DFT results

At the PBEsol level, RhSn$_2$ (Fm-3m) ((001)-plane biaxial strain: -1%) shows a N(E) within ~0.2 eV of E$_F$ of 0.379 states/eV per atom, a mean Fermi velocity ⟨v$_F$⟩ of 8.451 10⁵ m/s, a strain energy E$_s$ of 1.953 meV atom⁻¹ and a mean in-plane stress (negative in compression) of -1.537 GPa.